{"compound": "Ba-Sr-Al compound BaSr₂Al₅", "space_group": "P6₃/mmc", "method": "r²SCAN", "mean atomic volume [Å³ per atom]": 27.2}
{"compound": "dysprosium nickel silicide (DyNi₂Si₂)", "space_group": "I4/mmm", "method": "r²SCAN", "G [GPa]": 78, "E-modulus [GPa]": 200}
{"compound": "Ga₄SiC₄", "space_group": "P6₃mc", "method": "the study of doping limits (r2SCAN, against HSE06's band edges)", "n-type doping limit below the conduction band minimum [eV]": 1.16, "lowest Fermi level attainable by p-type doping, referenced to the VBM [eV]": 1.06, "max(n-type doping limit below CBM, p-type doping limit above VBM) [eV]": 1.16}
{"compound": "orthorhombic barium orthosilicate", "space_group": "Pnma", "system": "(010) surface", "method": "r2SCAN+rVV10", "surface energy σ [J/m²]": 0.98}